| compound | case | functional | interatomic distance R(Ge-Cl) of the cleaving bond [Å] | bond order (Mayer) of the Ge–Cl bond undergoing cleavage | interatomic distance R(H-N) of the cleaving bond [Å] | bond order (Mayer) of the H–N bond undergoing cleavage | bond-forming Ge···N distance [Å] | Mayer bond order (MBO) of the Ge–N bond being formed |
|---|---|---|---|---|---|---|---|---|
| transition state for the gas-phase protolysis reaction GeCl4 + (CH3)2NNH2 → GeCl3NHN(CH3)2 + HCl | singlet path | ωB97X-D3(BJ) | 3.02 | 0.28 | 1.13 | 0.66 | 1.92 | 0.83 |